DFT results

- IrPTe in Pca21, on the lattice of IrAsTe: r2SCAN average nearest-neighbour interatomic distance 2.467 Å, average of the 4 shortest interatomic distances from the P site 2.475 Å
- monoclinic CsI2 in C2/m, #12, +2% biaxial strain in the (100) plane, other dimensions held: r2SCAN average nearest-neighbour interatomic distance 3.348 Å, shortest Cs nearest-neighbour distance 3.839 Å, longest Cs bond length in the first coordination shell 4.397 Å
- trigonal PtAl3 in P-3m1, #164, on the lattice of CuAl3: r2SCAN average nearest-neighbour interatomic distance 2.665 Å, average of the 12 shortest interatomic distances from the Pt site 2.703 Å
- 3R-WS2, +3% shear strain between [1-100] and [11-20]: r2SCAN+D3(BJ) average nearest-neighbour interatomic distance 2.393 Å, shortest W nearest-neighbour distance 2.393 Å, longest W bond length in the first coordination shell 2.417 Å
- trigonal ordered PtS0.75Se1.25 in P3m1, #156, +3% biaxial strain in the (0001) plane, other dimensions held: r2SCAN+D3(BJ) average nearest-neighbour interatomic distance 2.490 Å, shortest S nearest-neighbour distance 2.459 Å, longest S bond length in the first coordination shell 2.460 Å
- hexagonal HfVSe2Te2 in P-6m2, #187, on the lattice of HfMoSe2Te2: rVV10 average nearest-neighbour interatomic distance 2.742 Å, average of the 6 shortest interatomic distances from the V site 2.594 Å
- tetragonal Ti2HfZn in I4/mmm, #139, on the lattice of Ti2NbZn: r2SCAN average nearest-neighbour interatomic distance 2.804 Å, average of the 12 shortest interatomic distances from the Hf site 2.851 Å
- tetragonal K2SeI4 in I4/mmm, #139, +2.25% shear strain between [001] and [110]: r2SCAN average nearest-neighbour interatomic distance 3.058 Å, shortest Se nearest-neighbour distance 2.823 Å, longest Se bond length in the first coordination shell 2.823 Å
- Au2ZnGa2 in P-3m1, on the lattice of Pt2ZnGa2: r2SCAN average nearest-neighbour interatomic distance 2.514 Å, average of the 11 shortest interatomic distances from the Au site 2.736 Å
- tetragonal NaCuHgSnS4 in I-4, #82, on the lattice of AgCuHgSnS4: r2SCAN average nearest-neighbour interatomic distance 2.368 Å, average of the 4 shortest interatomic distances from the Na site 2.620 Å
- rhombohedral ordered Mg0.25Cd0.75S0.25Se0.75 in R3m, #160, +2% biaxial strain in the (0001) plane, other dimensions held: HSE06 average nearest-neighbour interatomic distance 2.619 Å, shortest Mg nearest-neighbour distance 2.603 Å, longest Mg bond length in the first coordination shell 2.632 Å
- LaZn in Pm-3m, on the lattice of LuZn: r2SCAN average nearest-neighbour interatomic distance 2.996 Å, average of the 8 shortest interatomic distances from the La site 2.996 Å